r2SCAN+rVV10 with HSE06 band edges predicts that BeO(11-20) covered by NiSi2(111) (remark: this method failed a lab check: a barrier's change between two metals on one substrate) has an electron barrier of 4.66 eV and a hole barrier of 4.94 eV. r2SCAN+rVV10 gives Fm-3m SrF2(111) on Pnma SrV2O6(100), fit 2 a work of separation of 0.159 J/m², a shortest distance across of 2.62 Å and an interface dipole of 0.301 eV. r2SCAN+rVV10 predicts that Pnna BiNbO4(110) on P63/mmc BN(0001) has a work of separation of 0.239 J/m², a shortest distance across of 2.54 Å and an interface dipole of 0.0618 eV. DFT-r2SCAN gives tetragonal Ga2 Y1 (I41/amd, no. 141) an energy given off on taking up solid Al of 0.00 eV per Al atom and a mass that the first step takes up as Al of 0.0 %. HSE06 + SOC gives ZnSe/Hg0.3125Zn0.6875S0.625Se0.375 on GaAs(001) an electron barrier from the first layer into the second of -0.681 eV, a hole barrier from the first layer into the second of 0.0895 eV, a computed first layer's gap of 2.32 eV and a computed second layer's gap of 1.73 eV. HSE06 + SOC gives Zn0.0625Cd0.9375Se/Zn0.125Cd0.8125Mg0.0625S0.5625Se0.4375 on Zn0.125Cd0.875Se(001) an electron barrier from the first layer into the second of 0.172 eV, a hole barrier from the first layer into the second of 0.213 eV, a computed first layer's gap of 1.41 eV and a computed second layer's gap of 1.79 eV. r2SCAN+rVV10 with HSE06 band edges predicts that F-43m GaAs(111)B on P63/mmc SrIn2P2(0001) has a valence offset (film less substrate) of -0.193 eV and a conduction offset (film less substrate) of 0.111 eV. DFT-r2SCAN gives tetragonal Si1 Ti3 (P42/n, no. 86) a shear modulus of 71 GPa and a Young's modulus of 182 GPa. r2SCAN+rVV10 with HSE06 band edges predicts that Fm-3m NaBr(110) on F-43m InP(110), fit 2 has a valence offset (film less substrate) of -2.24 eV and a conduction offset (film less substrate) of 1.72 eV. r2SCAN+rVV10 predicts that AlN(10-10) with a Tl(0001) overlayer, fit 3 has a shortest distance across of 2.49 Å and an interface dipole of -0.642 eV. r2SCAN+rVV10 with HSE06 band edges gives Pnma NaMgF3(010) on Pnma MoO3(100) a valence offset (film less substrate) of 0.673 eV and a conduction offset (film less substrate) of 7.08 eV. r2SCAN+rVV10 with HSE06 band edges predicts that cubic ZnS(100) covered by CoAl(110), fit 2 (remark: this method failed a lab check: a barrier's change between two metals on one substrate) has an electron barrier of 1.95 eV and a hole barrier of 1.45 eV.